Simulation summary

Task: estimate the LAK on r2SCAN geometries result for an O atom (neighbours Ga at 1.86 Å (which has 4 O), Zn at 2.06 Å (5 O), Zn at 2.07 Å (4 O), Zn at 2.08 Å (4 O); 2.87 Å from the defect) at an O vacancy (charge +1; the missing O was bonded to 3 Zn; nearest metals Zn at 1.9 Å, Zn at 1.9 Å, Zn at 2.5 Å, Zn at 3.0 Å and Zn at 3.0 Å) in amorphous oxide with a metal composition of In:Ga:Zn = 1:1:4 (remark: a learned potential made the glass; it may ionize in a larger cell; this form is never the stable one in HSE06).
Answer: N_s↑ − N_s↓ in the atom's PAW sphere 0.005 electrons and p-orbital spin population in the atom's PAW sphere 0.038 electrons

Q: What does r2SCAN+rVV10 give for a rearranged form of fluorinated β-Ga2O3(010), with terminal F and bridging F, after replacing 4.4 O per nm² by 2 F each (simulation cell with a 1.37 nm² cross-section parallel to the surface) (remark: a rebuilt layer, which a real surface needn't reach; from a provisional projection)?
A: The average ICOHP of intact back bonds to F and O before modification, for surface Ga that bonds to 1 added F is -4.65 eV and the mean ICOHP of the retained back-bonds between surface Ga bound to 1 newly introduced F and its F and O neighbours, following modification is -4.83 eV.